cubic PtCu$_{3}$ intermetallic (Pm$\bar{3}$m, no. 221), Cr substituting for Cu, substituted fraction x = 1/24 by DFT-r2SCAN → energy of substitution 0.08 eV
orthorhombic Zn$_{6}$SeTe$_{5}$ (Pmm2, no. 25), Cd substituting for Zn (site 1 of 4), substituted fraction x = 1/12 by GAM (remark: doubtful: it includes the strain energy of another functional's geometry) → energy of substitution -0.01 eV